Calculations on the (11-20)-plane 180° domain wall of wz-Al0.667Sc0.167Y0.167N (the armchair inversion boundary, one random arrangement of 240 sites) with LDA on r2SCAN+rVV10 geometries (remark: not checked against measurements) yield a domain wall energy density of 189 mJ/m² and a mean DW migration barrier, planar wall, per step of 130 mJ/m².
Calculations on the C_O–H_i center in monoclinic HfO2 in No. 14 (on the O site with 3 Hf neighbours at a mean 2.08 Å, net spin 0 μB at charge +3 and 1 μB at charge +2, in a metastable form at charge +3) with HSE06 + one-dimensional multiphonon theory (remark: it has rearranged away from the named sites; one charge is never the lowest (negative U); the carrier changes its orbital on the way; one vibration describes it poorly; from an extrapolated curve; near or past the s-wave limit, so it only shows fast capture; such values missed their lab check badly, and real capture can be far faster) yield a direct NMP electron capture cross section, 300 K, charge state +3 of 4.9e-14 cm², a direct NMP electron capture cross section, 150 K, charge state +3 of 7.3e-14 cm², a direct NMP electron capture cross section, 450 K, charge state +3 of 4.2e-14 cm², a direct multiphonon rate coefficient for electron capture at T = 300 K into the defect with initial charge q = +3 of 4.6e-07 cm³/s and a local Arrhenius activation energy of the electron-capture cross-section σn at about 300 K, trap charge +3 before capture of -0.01 eV.
Calculations on R3m-phase InGaZnO4 doped on the In site at Ti/(Ti + In) = 11.1 at.% (1.4×10²¹ Ti atoms/cm³) (crystal with Ga and Zn in separate layers, periodic array of neutral dopants, at the undoped r2SCAN lattice) with r2SCAN meta-GGA (remark: not checked against measurements) yield a mean linear strain ε_lin if the fixed-cell constraint were released of -0.165 %, a c-axis lattice strain upon cell relaxation of -0.039 %, an eigenstrain perpendicular to the c axis of -0.228 %, a linear lattice strain per unit dopant concentration of -1.21 Å^3 and a calculated Eg(strained) − Eg(unstrained) for the dopant-induced lattice strain alone of 0.016 eV.
With r2SCAN+rVV10//rev-vdW-DF2, we obtain for the SiClF3(a) → SiClF2(a) + F(a) step on the C49-TiSi2(021) slab terminated by Si (bulk cell with a < c < b) (remark: the same calculation in rev-vdW-DF2 missed its lab check; DFT didn't follow the whole path) a forward barrier Ea,fwd, referenced to the adsorbed reactant of 0.58 eV and a transition-state energy relative to the gas-phase reactant of 0.31 eV.
With scalar-relativistic LDA, we obtain for the vanadium–manganese neutral-atom pair in isolation (lowest electronic state found, head-on collision, by centre-of-mass energy) (remark: not checked against measurements) a minimum internuclear distance at a collision energy of 1 eV of 1.284 Å, a minimum internuclear distance at a collision energy of 3 eV of 1.252 Å, a minimum internuclear distance at a collision energy of 10 eV of 1.173 Å, a minimum internuclear distance at a collision energy of 30 eV of 1.049 Å, a minimum internuclear distance at a collision energy of 100 eV of 0.862 Å and a minimum internuclear distance at a collision energy of 300 eV of 0.683 Å.
With transition-state theory on optB88-vdW//r2SCAN+rVV10, we obtain for the reaction O-H* + Ru(acac)3 → O-Ru(acac)2* + Hacac (Ru(acac)3 = tris(acetylacetonato)ruthenium) at a full inhibitor layer of acetic acid (bound by AcOH + OH* → C2H3O2* + H2O; 3.4 per nm²) on OH-terminated amorphous SiO2 (4.1 OH nm⁻²) (1.45 nm² cell, gas at 10 Pa) (remark: not checked against measurements; an unconfirmed saddle; crowded by its periodic images; one patch of a glass that a learned potential made; the slab has a lower form; with estimated vibrations) a common logarithm of the net per-site reaction rate in s⁻¹ at 150 °C, competition from other reactions ignored of -18.8, a common logarithm of the net per-site reaction rate in s⁻¹ at 250 °C, competition from other reactions ignored of -13.4 and a common logarithm of the net per-site reaction rate in s⁻¹ at 350 °C, competition from other reactions ignored of -11.7.
With ωB97M-V/SMD//B3LYP-D4, we obtain for the aqueous cleavage of the Si-O bond of SiH-O at a corner of the cage Si4O6, whose other corners bear H (a cluster model of hydrogen silsesquioxane) by HF with H3O⁺ (3 further explicit waters, etchant at 1 mol/L, its parts already together, associative path) (remark: this method missed its lab check) a gas-phase electronic term ΔE‡_gas of the Gibbs energy of activation at 25 °C of -4.8 kJ/mol, a continuum solvation contribution to the Gibbs energy of activation at 25 °C of -15.5 kJ/mol, a vibrational zero-point term in the activation Gibbs energy at T = 25 °C of 9.0 kJ/mol, a thermal enthalpy part of the Gibbs energy barrier at 25 °C of -0.7 kJ/mol and a −TΔS contribution to ΔG‡ at 25 °C of 57.3 kJ/mol.
With HSE06 on r2SCAN geometries, we obtain for an O atom (bonded to 1 In, 1 Ga and 1 Zn; 2.76 Å from the defect) at an O vacancy (charge 0; the missing O was bonded to 1 In and 2 Ga; nearest metals In at 1.5 Å, Ga at 1.7 Å, Ga at 2.8 Å, Zn at 3.2 Å and Zn at 3.3 Å) in amorphous indium gallium zinc oxide with an atomic ratio of In:Ga:Zn = 2:1:1 (remark: such values missed their lab check; a learned potential made the glass) a C_Q(¹⁷O) of 5.59 MHz.
With r2SCAN meta-GGA, we obtain for an In atom (bonded to 6 O at 2.12 to 2.38 Å) in amorphous In-Ga-Zn oxide (In:Ga:Zn = 10:1:1) (defect-free, quenched sample 2) (remark: such values missed their lab check, which had only other elements; a learned potential made the glass) an indium-115 quadrupolar coupling C_Q of -132 MHz and a η (EFG) of 0.70.
Calculations on the 48 In atoms in amorphous indium gallium zinc oxide with an atomic ratio of In:Ga:Zn = 4:1:1 (defect-free, quenched sample 3) with r2SCAN with semicore states (remark: such values missed their lab check, which had only other elements; a learned potential made the glass) yield a site-averaged absolute value of C_Q for ¹¹⁵In (all In sites) of 225 MHz, a mean absolute ¹¹⁵In C_Q of the 17 InO5 sites of 264 MHz and a mean absolute ¹¹⁵In C_Q of the 29 InO6 sites of 202 MHz.
Calculations on the C_O–F_O center in c-In2O3 (in its lowest form at each charge) with HSE06 hybrid DFT (remark: not checked against measurements) yield a lowest principal value of the elastic dipole tensor for q = -1, EF = E_VBM (positive = expansive) of 10.2 eV, an intermediate principal value of the elastic dipole tensor (positive = expansive) for charge state -1, Fermi level at the VBM of 11.3 eV and a largest principal value of the elastic dipole tensor in charge state -1 with the Fermi level at the VBM (positive for lattice expansion) of 13.5 eV.
Calculations on tetrakis(dimethylamido)hafnium adsorbed on a full inhibitor layer of butanal (bound by butanal + H* → C4H9O*; 3.0 per nm²), less one molecule per cell, on hydroxylated m-ZrO2(-111) with 4.5 bridging OH/nm² (1.33 nm² cell) with transition-state theory on HSE06-D3(BJ)//r2SCAN+rVV10 (remark: not checked against measurements; with estimated vibrations) yield an Arrhenius activation energy of molecular desorption at 250 °C of 2.13 eV, a log10 of the rate constant for non-dissociative desorption in s⁻¹ at 150 °C of -0.3, a log10 of the rate constant for non-dissociative desorption in s⁻¹ at 250 °C of 4.6 and a log10 of the rate constant for non-dissociative desorption in s⁻¹ at 350 °C of 7.9.
Calculations on interstitial F in Cu in Fm-3m (another low site, F next to 4 Cu, 1.55 Å from the nearest ideal Cu site) with r2SCAN meta-GGA yield a smallest ħω of the three localized F modes in a rigid host lattice of 48 meV, a ħω_2 of F in the frozen host (ω1 ≤ ω2 ≤ ω3) of 48 meV and a vibrational quantum hν of F in a rigid host (stiffest of three modes) of 48 meV.
With r2SCAN+rVV10//rev-vdW-DF2, we obtain for the reaction MoF5* + Zn* → MoF4* + ZnF* on Mo(110) (remark: this method puts whole depositions too far uphill) a reaction energy at infinite separation of the adsorbed species of -0.22 eV.
With HSE06//r2SCAN+rVV10, we obtain for the removal of one surface atom as SiHCl(g) on initially clean Si(100)-p(2×2) with buckled dimers after adsorption of 5.1 HCl molecules per nm² (1.18 nm² cell) (remark: not checked against measurements; a rebuilt layer, which a real surface needn't reach; an upper bound) a ΔE_removal at the most favorable site found, with any ligands drawn from the surface of 3.82 eV.
With HSE06 hybrid DFT, we obtain for interstitial F next to interstitial H in wurtzite GaN in P63mc (charge +1, spin 1/2, about C1 symmetry, nucleus: N with 4 Ga at 1.93 to 1.96 Å, 2.56 Å from the atom with the most spin) (remark: a lower, rearranged state exists) a p contribution to the site's PAW-sphere spin magnetisation of 0.053 electrons.
Calculations on wurtzite Al0.67Sc0.33N alloyed with Ca and Hf at 2.08% and 2.08% of the cation sites, respectively (stress-free, one quasi-random Al30Sc16HfCaN48 cell, lowest unconstrained path found for polarization reversal in 48 formula units) with r2SCAN+rVV10 yield a VTS per cation of 22.26 Å^3, a saddle-point c/a ratio of 1.253 and a calculated electronic band gap (at the transition state) of 1.92 eV.
Calculations on the initial uptake of MoOCl4 with no inhibitor on bare Mo(110) versus 4H-SiC(0001), with one H on each top Si atom (precursor at 10 Pa) with transition-state theory on optB88-vdW//r2SCAN+rVV10 (no better than guessing on published processes) (remark: r2SCAN+rVV10 missed its lab check on sticking probabilities; first steps on ideal surfaces, not a film's selectivity; this approach missed its lab check on selectivity; uptake on Mo(110) may be too high) yield a log10 of the uptake rate on Mo(110) over that on H-terminated SiC (250 °C) of 15.7.
Calculations on the reaction Ir(C2H4)2Cp(g) + 4 AlH(CH3)2(g) → IrAl(s) + AlCp(g) + 2 Al(CH3)3(g) + 2 C2H4(g) + H2(g) + 2 CH4(g) with rev-vdW-DF2 (remark: this method missed its lab check, putting depositions too far uphill) yield an electronic energy of reaction of -4.36 eV, a Gibbs free energy change at 200 °C for gaseous reactants and products each at 1 bar of -5.69 eV, a Gibbs free energy change at 300 °C for gaseous reactants and products each at 1 bar of -6.00 eV and a Gibbs free energy change at 400 °C for gaseous reactants and products each at 1 bar of -6.29 eV.
Calculations on a Zn atom (bonded to 4 O at 1.92 to 2.26 Å) in InGaZnO4 quenched into the amorphous state at 270 K ps⁻¹ (defect-free, quenched sample 3) with r2SCAN with semicore states (remark: such values missed their lab check; a learned potential made the glass) yield a ⁶⁷Zn quadrupole coupling constant (C_Q) of 33.2 MHz.
Calculations on Hf0.5Zr0.5O2 (Pca2₁) doped with Ce at 6.25% of the cation sublattice ((001) film at -3% biaxial strain, one quasi-random Hf15Zr15Ce2O64 cell, uniform polarization reversal with the polar and spacer layers swapping roles) with r2SCAN+rVV10 (remark: not checked against measurements) yield a transition-state energy for polarization switching, relative to the initial polar state of 53.2 meV per formula unit, an E_reversed − E_initial (dopants fixed in place) of -0.8 meV per formula unit and a spontaneous polarisation along c, taken as half the switched charge of 60.5 μC cm⁻².
Calculations on SiCl3N(CH3)2 adsorbed on Si-terminated PtSi(011) (axes b < a < c) with r2SCAN+rVV10//rev-vdW-DF2 (remark: the same calculation in rev-vdW-DF2 missed its lab check on binding energies) yield a Gibbs adsorption energy within the harmonic approximation at 200 °C and 10 Pa of 0.36 eV, a Gibbs adsorption energy within the harmonic approximation at 300 °C and 10 Pa of 0.66 eV and a Gibbs adsorption energy within the harmonic approximation at 400 °C and 10 Pa of 0.95 eV.
With r2SCAN+rVV10//rev-vdW-DF2, we obtain for CH3CNC(CH3)NC(CH2)CH2(ads) → CH2C(CH2)NC(CH3)NCCH2(ads) + H(ads) on Ni-terminated δ-Ni2Si(100) (axes b < a < c) (remark: the same calculation in rev-vdW-DF2 missed its lab check) a forward barrier Ea,fwd, referenced to the adsorbed reactant of 0.69 eV.
Calculations on the sublimation Ga2(C4H11N2)2(Me)4(s) → Ga2(C4H11N2)2(Me)4(g) (C4H11N2 has SMILES CC(C)(C)N[NH-]) (molecular crystal, space group Pca21, 4 formula units per primitive cell, an ordered model of a disordered crystal) with r2SCAN-D4//rev-vdW-DF2 (remark: the same calculation in rev-vdW-DF2 missed its lab check on differences between like compounds) yield an electronic energy change on sublimation (no vibrational terms) of 112.7 kJ/mol, a ΔH_subl at 298 K (est., static energy less 2RT) of 107.7 kJ/mol and a static sublimation energy (D4 dispersion term only) of 77.0 kJ/mol.
With harmonic transition-state theory on optB88-vdW//rev-vdW-DF2, we obtain for the reaction (CH3)3CNH2* → CH3C(CH2)(CH3)NH2* + H* on Rh(111) (remark: the same calculation in rev-vdW-DF2 missed its lab check on barriers) a log10 of the forward rate coefficient in s⁻¹ at 200 °C of 5.7, a log10 of the forward rate coefficient in s⁻¹ at 300 °C of 6.9, a log10 of the forward rate coefficient in s⁻¹ at 400 °C of 7.7, a log10 kb (s⁻¹ per site, unit coverages) at 300 °C of 7.2 and a log10 of the probability of reaction per surface impingement from the gas at 300 °C of 0.0.
With r2SCAN+rVV10, we obtain for the reaction [C2H2N3]* + Mo(CO)6 → [C2H2N3]Mo(CO)5* + CO at a full inhibitor layer of 1,2,4-triazole (bound by triazole + OH* → C2H2N3* + H2O; 2.7 per nm²) on OH-terminated amorphous Al2O3 (7.2 OH nm⁻²) (1.11 nm² cell) (remark: not checked against measurements; one patch of a glass that a learned potential made; the slab has a lower form) a ΔEr for forming the adsorbed products from the non-interacting reactants of 0.20 eV and a ΔE_rxn (separated reactants → separated products) of 0.41 eV.
With optB88-vdW//rev-vdW-DF2, we obtain for cyclo[CH2CH2CH2CH2CH2CH] adsorbed on Ru(10-15) (remark: the same calculation in rev-vdW-DF2 missed its lab check) an E_f (vs. CH4(g), H2(g)) of 3.33 eV.
With transition-state theory on ωB97M-V//r2SCAN+rVV10, we obtain for the reaction Mo(CO)6 → Mo(CO)5* + CO at a full inhibitor layer of trichloro(propyl)silane (bound by Si(nPr)Cl3 + H* → SiC3H7Cl2* + HCl; 2.6 per nm²) on amorphous Si3N4 surface with 4.3 NH2 nm⁻² and 4.3 NH nm⁻² (1.16 nm² cell, gas at 10 Pa) (remark: not checked against measurements; its edge-sharing tetrahedra may be unusually reactive; one patch of a glass that a learned potential made; the slab has a lower form; with estimated vibrations) a common logarithm of the net per-site reaction rate in s⁻¹ at 150 °C, competition from other reactions ignored of -21.1, a common logarithm of the net per-site reaction rate in s⁻¹ at 250 °C, competition from other reactions ignored of -17.1 and a common logarithm of the net per-site reaction rate in s⁻¹ at 350 °C, competition from other reactions ignored of -14.4.
With r2SCAN meta-GGA, we obtain for 0.781 at.% Te-substituted Si (Fd-3m, impurity density 3.9×10²⁰ cm⁻³) (periodic array of neutral dopants, at the undoped r2SCAN lattice, no spin-orbit coupling) (remark: not checked against measurements) a ΔE of the lowest split CBM level (doped minus undoped) of -0.109 eV, a spectral weight of the lowest sublevel of the split CBM of 85 %, a shift with doping of the next-to-lowest level of the split conduction band minimum (CBM) of 0.315 eV and an unfolded spectral weight of the second-lowest component of the split conduction band minimum of 9 %.
With PBE0-D3(BJ)/SMD//B3LYP-D4 with 12 explicit outer waters, we obtain for the aqueous equilibrium [TaO(OH)3(H2O)2] + HSO3⁻ + H⁺ ⇌ [Ta(SO3)(OH)3(H2O)] + 2 H2O (ligand, in any protonation state: sulfite) (remark: not checked against measurements, and ωB97M-V/SMD's mean absolute error on binding constants is 1.8 log units) a log10 equilibrium constant (25 °C) of 6.6.
With RPBE//r2SCAN+rVV10, we obtain for the reaction Ir(HCOO)* + HCOOH(g) → Ir(HCOO)2* + 0.5 H2(g) at the added Ir atom (originally bonded to 3 Ir) on Ir(111) with an adatom (1.59 nm² cell) (remark: not checked against measurements) an energy change on ligand uptake of -0.26 eV.
With ωB97M-V/C-PCM//B3LYP-D4, we obtain for the reaction of the OH⁻ ion with Ge(SiH3)(OH)2-H (a cluster model of SiGe) in water that breaks the Ge-H bond (3 further explicit waters, etchant at 1 mol/L, associative path) (remark: this method missed its lab check; ωB97M-V's barriers for Ge and SiGe are far above those from measured etch rates) a Gibbs free energy of activation ΔG‡ at 25 °C for the greatest climb from the reactants or any previously reached minimum of 77.7 kJ/mol and a common logarithm of the transition-state theory (TST) rate per bond per second in 1 molar etchant at 25 °C of -0.8.